an isolated pair of neutral Y and Au atoms, lowest electronic state found, relative to the separate atoms | scalar-relativistic MP2 (remark: not checked against measurements) | interatomic potential at 1.4 Å 40.34 eV | interatomic potential at 1.5 Å 25.46 eV | interatomic potential at 1.6 Å 15.66 eV | interatomic potential at 1.8 Å 4.801 eV | interatomic potential at 2 Å -0.277 eV | interatomic potential at 2.2 Å -2.514 eV
Cu2O(100) with 5.6 bridging OH per nm² (a model of copper's native oxide), reaction [C4H12NSi]* + Ru(tmm)(CO)3 → [C4H12NSi]Ru(tmm)(CO)2* + CO (Ru(tmm)(CO)3 = tricarbonyl(trimethylenemethane)ruthenium) at a full inhibitor layer of bis(dimethylamino)dimethylsilane (bound by SiMe2(NMe2)2 + H* → SiC4H12N* + C2H7N; 1.4 per nm²), 1.43 nm² cell, gas at 10 Pa | transition-state theory on rev-vdW-DF2//r2SCAN+rVV10 (remark: not checked against measurements; an unconfirmed saddle; with estimated vibrations) | log10(net TOF / s⁻¹) at 150 °C, without competing reactions -20.7 | log10(net TOF / s⁻¹) at 250 °C, without competing reactions -17.0 | log10(net TOF / s⁻¹) at 350 °C, without competing reactions -14.5
clean TiN(100) surface, RuO4 adsorbed on a full inhibitor layer of 1,2,4-triazole (bound by triazole → C2H2N3* + ½ H2; 5.6 per nm²), less one molecule per cell,, 1.78 nm² supercell | transition-state theory on rev-vdW-DF2//r2SCAN+rVV10 (remark: not checked against measurements; with estimated vibrations) | Arrhenius desorption activation energy of the intact molecule at 250 °C 4.29 eV | log10 k_des (k_des in s⁻¹) for desorption of the intact molecule at 150 °C -33.3 | log10 k_des (k_des in s⁻¹) for desorption of the intact molecule at 250 °C -23.5 | log10 k_des (k_des in s⁻¹) for desorption of the intact molecule at 350 °C -16.9
elementary step CCCC_ad → 2 C2_ad on Al-terminated Al3Ti(110) | r2SCAN+rVV10//rev-vdW-DF2 (remark: the same calculation in rev-vdW-DF2 missed its lab check) | reaction barrier measured from the adsorbed reactant 0.83 eV
polar o-HfO2 with 6.25% of the cations replaced by Al and 1.56% of the O sites left vacant as compensation, (111)-oriented film, ε = -1% (biaxial), one Hf30Al2O63 special quasirandom structure, monodomain, x1 along the long cell axis, x3 along P referenced to fluorite | r2SCAN+rVV10 (remark: not checked against measurements) | elastic constant C44 81 GPa | elastic constant C55 66 GPa | elastic constant C66 112 GPa
alpha-quartz silica, interstitial sodium atom (Na(i)), spin magnetic moments of 1 and 0 μB in charge states 0 and -1, respectively, metastable in charge state 0 | r²SCAN (remark: one charge is never the lowest (negative U)) | offset ΔQ of the potential energy curve minima for charge states 0 and -1 8.07 amu^½ Å | maximum atomic displacement between charge states 0 and -1 0.61 Å
the gas-phase reaction Ti(tBu)(OMe)3 → TiH(OMe)3 + Me2C=CH2 | transition-state theory on ωB97M(2)//PBE0-D3(BJ) (remark: not checked against measurements) | log10 of the high-pressure-limit unimolecular rate constant k∞ in s⁻¹ at 200 °C -4.4 | log10 of the high-pressure-limit unimolecular rate constant k∞ in s⁻¹ at 300 °C -1.3 | log10 of the high-pressure-limit unimolecular rate constant k∞ in s⁻¹ at 400 °C 0.9
gaseous GeH2(OSiMe3), name: dihydrido(trimethylsiloxo)germanium | ωB97M-V//ωB97X-D3(BJ) (remark: not checked against measurements) | EA (adiabatic) 2.00 eV
zinc-blende GaP (F-43m), vacancy of Ga next to a vacancy of P, in its lowest form at each charge | HSE (remark: not checked against measurements) | CTL (0/-2) referenced to the valence band edge, cell volume changed hydrostatically by -1.5% 0.932 eV | CTL (0/-2) referenced to the valence band edge, cell volume changed hydrostatically by +1.5% 1.118 eV | E_v-referenced 0/-2 charge-state transition energy at -2% biaxial strain in the (001) plane, most favourable orientation 0.740 eV | E_v-referenced 0/-2 charge-state transition energy at +2% biaxial strain in the (001) plane, most favourable orientation 1.000 eV | thermodynamic transition level (0/-2) relative to the valence band maximum, uniaxial stress along [110] giving -1% strain, energetically preferred orientation 0.901 eV | thermodynamic transition level (0/-2) relative to the valence band maximum, uniaxial stress along [110] giving +1% strain, energetically preferred orientation 1.029 eV
a regular O atom near the interface of amorphous SiO2 on amorphous InGaZnO4, 2.2 Å into the amorphous InGaZnO4 from interface 2, total charge +1, reaction: O-H → H on another O, sought towards the channel's middle | HSE (remark: one path at one site in one model; the products have a lower arrangement; not checked against measurements) | activation energy for the reverse reaction, E_a,r 0.49 eV | reaction energy 0.20 eV
a-InGaO (In:Ga = 1:2), O atom (bonded to 1 In and 2 Ga; to 3 Ga without the defect; 3.78 Å from the defect) at an O vacancy (charge 0; the missing O was bonded to 4 Ga; nearest metals Ga at 1.8 Å, Ga at 2.1 Å, Ga at 2.3 Å, Ga at 2.3 Å and Ga at 3.2 Å) | r²SCAN (remark: not checked against measurements; a learned potential made the glass; with the core hole its sign may differ) | O 1s binding energy shift without final-state effects, relative to the O average in the defect-free film -0.12 eV | O 1s binding energy shift in the initial-state approximation, relative to the same atom without the defect -0.21 eV
bare Mo(110), acetylacetone (enol) adsorbed, 1.12 nm² cell, gas at 10 Pa | transition-state theory on optB88-vdW//r2SCAN+rVV10 (remark: not checked against measurements) | lg θ_eq for molecular adsorption at 250 °C, with no reactions considered 0.0
CH3CHCH2* dissociation to CH3CHCH* and H* on the Mo/N termination of β-Mo2N(001) | harmonic transition-state theory on rev-vdW-DF2 (remark: this method missed its lab check on barriers) | log10(k_1/s⁻¹), forward step, T = 200 °C 8.7 | log10(k_1/s⁻¹), forward step, T = 300 °C 9.5 | log10(k_1/s⁻¹), forward step, T = 400 °C 10.0 | log10 k_b (s⁻¹ per site, unit coverages) at 300 °C 7.0 | log10 of the reaction probability per gas-surface collision at 300 °C 0.0
amorphous InGaZnO4 of low density (4.75 g/cm³), O atom (bonded to 3 In; 3.98 Å from the defect) at an O vacancy (charge 0; the missing O was bonded to 1 In, 1 Ga and 1 Zn; nearest metals Ga at 1.5 Å, In at 1.9 Å, Zn at 2.2 Å, Ga at 3.3 Å and Ga at 3.4 Å) | LAK on r2SCAN geometries (remark: such values missed their lab check; a learned potential made the glass; the sign means little, as η is near 1) | electric quadrupole coupling constant C_Q of the O-17 nucleus -3.27 MHz
aqueous Si–N bond cleavage by HF2⁻ at a Si(NH2)-NH corner site of the Si4(NH)6 cage model of silicon nitride (other corners H-terminated), plus 3 explicit H2O, etchant conc. 1 M, proceeding associatively | ωB97M-V/C-PCM//B3LYP-D4 (remark: this method missed its lab check) | G(reactant complex) − G(separated reactants) at 25 °C 42.3 kJ mol⁻¹ | Gibbs energy of activation Δ‡G for TS1 measured from the isolated reactants (formation of the Si-F bond, 25 °C) 59.2 kJ mol⁻¹ | ΔG of the first intermediate (adduct) vs. separated reactants at 25 °C -4.9 kJ mol⁻¹ | Gibbs free energy of the second intermediate (adduct) relative to the separated reactants at 25 °C -4.5 kJ mol⁻¹ | ΔG of the product complex vs. separated reactants (25 °C) -74.6 kJ mol⁻¹
clean (0001) surface of ruthenium, Ga atom (in C2H5Ga; bonded to C, and to 3 Ru of the surface) of reacted GaEt3 (split into C2H5Ga (on Ru) and 2 × C2H5 (on Ru)), at a coverage of 0.99/nm² | RPBE ΔSCF on r2SCAN+rVV10 geometries (remark: its lab check passed, but had no case like this; its calibration, in a metal, may not carry over; other products may be lower) | Ga 2p3/2 XPS peak position on a Fermi-referenced binding-energy scale calibrated with one measured line 1115.97 eV
WF6 adsorbed on an amorphous Si2N2O surface terminated with 1.7 NH2, 3.4 OH and 3.4 NH groups per nm², non-dissociative adsorption, θ = 0.85 nm⁻² | r2SCAN+rVV10 (remark: one small patch, and a learned potential made the glass; the surface is metastable, as it has a lower form; a bond of the surface opens) | d_min(W_ads-O_surf) 1.85 Å | N-H(surf)···F hydrogen bond length (shortest, H···F) 1.57 Å | largest W-F bond length change upon adsorption 0.147 Å
gaseous TaCl2Br3⁻, doublet, anion of: tribromodichlorotantalum | ωB97X-D3(BJ) | smallest angle subtended at tantalum by its bromine and chlorine neighbours 90 ° | largest Br–Ta–Cl bond angle 179 ° | θ_Cl-Ta-Cl 91 °
amorphous indium gallium zinc oxide with an atomic ratio of In:Ga:Zn = 1:1:2, H atom (of a hydroxyl; nearest O at 0.966 and 2.76 Å; its O has Ga at 1.89 Å (which has 4 O), Zn at 2.16 Å (3 O), In at 2.50 Å (6 O)) at interstitial H (charge -1; as a hydroxyl; nearest metals Ga at 2.5 Å, Zn at 2.8 Å, In at 2.9 Å, Ga at 3.0 Å and Zn at 3.3 Å) | HSE06 on r2SCAN geometries (remark: such values missed their lab check, which had only other elements; a learned potential made the glass; metals trap two of the electrons, and in HSE06 such forms are almost never as stable as charge +1; includes a lasting rearrangement of the glass) | quadrupolar coupling C_Q(²H) 0.301 MHz | η_Q 0.05
gas-phase EI fragmentation pathway Zr(SH)4 + e⁻ → [Zr(SH)3]⁺ + SH + 2e⁻ | r2SCAN-D4//ωB97X-D3(BJ) (remark: not checked against measurements) | thermochemical threshold E_th(0 K) 10.72 eV
the gas-phase reaction TaH3 → TaH2 + H | PBE0-D3(BJ) (remark: not checked against measurements; spin-orbit coupling is treated only roughly) | bond dissociation enthalpy (BDE) at 298 K 299.0 kJ mol⁻¹ | entropy change of the reaction at 298 K and 1 bar 108 J/(mol K)
tetragonal (P42/nmc) HfO2:Mg with Mg at a cation-site fraction of 3.12% and compensating V_O at an O-site fraction of 1.56%, epitaxially strained to the (111) plane of the polar phase at -1% biaxial strain, in its own lowest-energy orientation, single Hf31MgO63 SQS | HSE06 on r2SCAN+rVV10 geometries (remark: the same calculation in r2SCAN+rVV10 missed its lab check; the tetragonal cell is distorted, and is tetragonal only on average) | relative energy with respect to the ferroelectric Pca2_1 film 42.1 meV per formula unit
aqueous GeH(SiH3)(OH)-SiH3 + F⁻ reaction (Ge–Si cleavage, SiGe cluster model), adduct-free direct pathway, 1 M etchant, 3 added explicit waters | ωB97M-V/C-PCM//B3LYP-D4 (remark: this method missed its lab check; no saddle was found, so a constrained structure stands in for it) | relative Gibbs free energy of TS1 (Ge-F bond making, Ge-Si bond breaking, 25 °C, separated reactants = 0) 130.6 kJ mol⁻¹
gas-phase reaction YCl3(OMe2) → YCl3 + Me2O | ωB97M-V//PBE0-D3(BJ) (remark: not checked against measurements) | bond dissociation enthalpy (BDE) at 298 K 137.3 kJ mol⁻¹ | Gibbs free energy of reaction at 298 K and 1 bar 96 kJ mol⁻¹ | Gibbs free energy of reaction at 500 K and 1 bar 65 kJ mol⁻¹ | Gibbs free energy of reaction at 700 K and 1 bar 35 kJ mol⁻¹
unsupported 5-cation-layer ZrO2 (100) slab cleaved from the monoclinic P21/c phase, adsorbate-free | r2SCAN+rVV10 (remark: not checked against measurements) | average bond length d_avg of O coordinated to 2 metal atoms at the surface with higher E_vac 1.98 Å | mean Bader charge on O atoms coordinated to 2 cations on the higher-vacuum-level face -1.21 e | average bond length d_avg of O coordinated to 4 metal atoms at the surface with higher E_vac 2.25 Å | mean Bader charge on O atoms coordinated to 4 cations on the higher-vacuum-level face -1.39 e
Mg and Zr co-doped wurtzite AlN (12.5% and 12.5% of cation sites, respectively), fully relaxed, single Al36Mg6Zr6N48 SQS | HSE (remark: this method missed its lab check) | calculated energy band gap (counting any defect levels) 3.10 eV
the gas-phase reaction W(NtBu)2H(NMe2) → W(NtBu)2 + HNMe2 | transition-state theory on r2SCAN-D4//PBE0-D3(BJ) (remark: not checked against measurements; the saddle lies below the separated products) | log10 of the high-pressure-limit unimolecular rate constant k∞ in s⁻¹ at 200 °C -19.0 | log10 of the high-pressure-limit unimolecular rate constant k∞ in s⁻¹ at 300 °C -12.4 | log10 of the high-pressure-limit unimolecular rate constant k∞ in s⁻¹ at 400 °C -7.8
a-Si3N4 with an areal density of 4.3 per nm² for NH2 and 4.3 per nm² for NH, bis(ethylcyclopentadienyl)ruthenium adsorbed on a full inhibitor layer of benzoic acid (bound by PhCOOH + NH2* → C7H5O2* + NH3; 4.3 per nm²), 1.16 nm² supercell | transition-state theory on rev-vdW-DF2//r2SCAN+rVV10 (remark: not checked against measurements; one patch of a glass that a learned potential made; the slab has a lower form; with estimated vibrations) | log10 k_des (k_des in s⁻¹) for desorption of the intact molecule at 150 °C 12.0
the gas-phase dissociative electron attachment e⁻ + AlFI → AlF + I⁻ | B2GP-PLYP-D3(BJ)//ωB97X-D3(BJ) (remark: not checked against measurements) | thermochemical threshold E_th(0 K) -1.41 eV
wurtzite gallium nitride (P63mc), substitutional silver impurity at the gallium site (Ag(Ga)), total magnetic moment 3 μB for q = +1 and 2 μB for q = 0 | HISS | offset ΔQ of the potential energy curve minima for charge states +1 and 0 1.36 amu^½ Å | maximum atomic displacement between charge states +1 and 0 0.06 Å
isolated titanium atom adsorbed on the graphene basal plane | r2SCAN+rVV10 (remark: this method missed its lab check on metal adatoms) | adatom binding energy relative to the free atom (negative = bound) -1.473 eV
[TiF6]2- in aqueous media, S = 0 state in an octahedral environment | ωB97M-V/SMD//B3LYP-D4 with no outer waters | IAO charge on Ti 1.66 e | IAO atomic charge averaged over the F ligands -0.61 e